Simulation summary

AlB$_3$N$_4$ [No. 25], 1.5 GPa by PBEsol+D3(BJ) → calculated band gap 2.3 eV
AlGaO$_3$ [No. 8], under uniaxial strain of +1.6% in the [001] direction by PBEsol → volume per atom 10 Å^3/atom